Simulation summary

1. tetragonal GeTi3 in No. 82: r²SCAN bulk elastic modulus 127 GPa
2. cubic Be4MoO7 in No. 216: r²SCAN bulk elastic modulus 209 GPa
3. orthorhombic Bi7Te in No. 58, wavelength: 633, thickness: 10: r2SCAN+rVV10 lowest principal plasma energy 0.47 eV, ratio of the two largest principal plasma energies (smaller/larger) 0.85, reflectance R at λ = 633 nm 80 %, −Re(ε)/Im(ε) at a wavelength of 633 nm 0.72, L* colour parameter 92, color coordinate a* -2
4. tetragonal Ge2NbSi8W4 in No. 139, spin-orbit: if heavy: the bands' velocities (r2SCAN, with PBEsol's spin-orbit correction) plasma energy ħω_p calculated with r2SCAN, including any SOC shift 2.98 eV